{"formula": "Al5As4Sb", "sg": "Imm2", "xc": "DFT-PBEsol", "harmonic mean of the directional hole effective masses [m_0]": 0.334}
{"formula": "LaSbO4", "sg": "I41/a", "xc": "DFT-HSE06", "remark": "doubtful", "harmonic mean of the directional hole effective masses [m_0]": 1.267}
{"formula": "Tl4F3Br", "sg": "Pmmm, No. 47", "xc": "WC", "harmonic mean of the directional hole effective masses [m_0]": 0.388}
{"formula": "K2AcBiS4", "sg": "P2/m, No. 10", "xc": "DFT-PBEsol", "remark": "doubtful", "harmonic mean of the directional hole effective masses [m_0]": 1.133}
{"formula": "SiF4", "sg": "C2/c, No. 15", "xc": "r²SCAN+D3(BJ)", "remark": "doubtful: two programs disagree under rVV10", "harmonic mean of the directional hole effective masses [m_0]": 6.820}
{"formula": "CH7F5N6O2S", "sg": "P-1, No. 2", "case": "at p = 1 GPa", "xc": "rVV10", "remark": "doubtful", "harmonic mean of the directional hole effective masses [m_0]": 7.837}
{"formula": "K2SnAs2", "sg": "Ibam, No. 72", "xc": "DFT-PBEsol", "harmonic mean of the directional hole effective masses [m_0]": 1.238, "arithmetic mean of the Voigt and Reuss shear moduli [GPa]": 7.04, "Young's modulus (Voigt–Reuss–Hill average) [GPa]": 18.95, "Hill-averaged Poisson ratio": 0.345, "longitudinal sound speed in the polycrystalline material [km s⁻¹]": 2.937}
{"formula": "AgGaClBr3", "sg": "P1", "xc": "DFT-HSE06", "remark": "doubtful", "harmonic mean of the directional hole effective masses [m_0]": 2.151}
{"formula": "ordered W0.75Mo0.25O3", "sg": "Pmm2, No. 25", "case": "under biaxial strain of +1% in the (010) plane, other dimensions fixed", "xc": "DFT-r2SCAN", "remark": "doubtful", "harmonic mean of the directional hole effective masses [m_0]": 1.624}
{"formula": "BaAs2O4", "sg": "R-3m, No. 166", "xc": "r²SCAN+D3(BJ)", "harmonic mean of the directional hole effective masses [m_0]": 0.939}
{"formula": "Lu2Te3", "sg": "R-3m", "xc": "r²SCAN+D3(BJ)", "harmonic mean of the directional hole effective masses [m_0]": 0.436, "optical transition energy (median) [eV]": 4.294}
{"formula": "AgZn2GaTe4", "sg": "I-42m, No. 121", "xc": "DFT-r2SCAN", "harmonic mean of the directional hole effective masses [m_0]": 0.241}
{"formula": "Cu4Cd2SiGeS8", "sg": "Amm2, No. 38", "xc": "MS1", "harmonic mean of the directional hole effective masses [m_0]": 0.519}
{"formula": "CH7N7O4", "sg": "Pc, No. 7", "case": "at p = 4 GPa", "xc": "DFT (LDA)", "remark": "doubtful", "harmonic mean of the directional hole effective masses [m_0]": 4.921}
{"formula": "Sr2AlNbO6", "sg": "Fm-3m, No. 225", "case": "+3.6% [111] uniaxial strain", "xc": "DFT-PBEsol", "remark": "doubtful: the result may have an error that comes from the set-up or the analysis", "harmonic mean of the directional hole effective masses [m_0]": 1.174}
{"formula": "vacancy-ordered double perovskite Rb2SeBr6", "sg": "Fm-3m, No. 225", "xc": "TASK", "harmonic mean of the directional hole effective masses [m_0]": 2.206}